Calculated properties

According to LDA, a sheet of O1-NiO2 (P-3m1) (2 layers) has an ionisation energy of 8.13 eV.
According to PBEsol, W replacing Mo in A15 trimolybdenum silicide (W doping level: 16.7%) has a lattice constant a of 4.870 Å, a mean distance between the dopant and its 14 nearest neighbours of 2.828 Å and a volume change per atom of 0.433 %.
According to r²SCAN+rVV10, Cl substituting for Te (site 3 of 4) in W3MoSe4Te4 (Pm) (1 in 8) has a lattice constant a of 6.036 Å, a b-axis length of 3.382 Å, a lattice parameter c of 14.14 Å, a mean distance between the dopant and its 3 nearest neighbours of 2.649 Å and a volume change per atom of -1.757 %.
According to PBE, a (110)-oriented surface of half-Heusler yttrium platinum bismuthide (7.2 Å thick film) has a vacuum work function of 3.71 eV.
According to PET-OMAD-S (machine-learned potential), Hf3C2N (Immm) (remark: without LO-TO splitting) has an ω_max(Γ) of 641 cm^-1.
Experimentally, Fe2O3 (haematite, R-3c) has a mean surface energy of 1.357 J/m² (surface free energy in vacuo). At the rigid-ion Morse (force field) level, a (0001)-oriented surface of ferric oxide (Fe2O3) (R-3c, rhombohedral) (6.6 Å thick film) shows a surface energy of 3.59 J/m^2.
According to SevenNet-0 (machine-learned potential), NiHfSi2 (Pmn21, orthorhombic) has a ΔE_f of -0.60 eV per atom.
At the HSE06 level, a (100)-oriented surface of In2CuAgS4 (I-4, tetragonal) (11.2 Å thick film) shows an E_vac − E_CBM of 3.86 eV.
At the LDA level, Al4CuRu (I422, tetragonal) (remark: doubtful: it includes the strain energy of another functional's geometry) shows a ΔE_f of -0.34 eV per atom.
At the rSCAN level, ordered Hf2.5Ti0.5MoN2 (C2, monoclinic) (remark: doubtful: it includes the strain energy of another functional's geometry) shows a mixing enthalpy with respect to Imm2 Ti3MoN2 and Imm2 Hf3MoN2 of 17.48 meV/atom.
According to LDA, a (010)-oriented surface of silica (SiO2) (Cc, monoclinic) (4.3 Å thick film) has a mean distance to the closest neighbouring atom of 1.627 Å, a film thickness (nucleus to nucleus) of 2.224 Å and a min. internuclear distance of 1.608 Å.
At the PBEsol level, P substituting for S (next to 3 Cd and 1 Mg) in MgCd2S2Se (Cm) (under -2.4% of biaxial strain in the (11-20) plane (on the ordered crystal's own axes), 1 in 8) shows a substitution energy E_sub of 2.54 eV.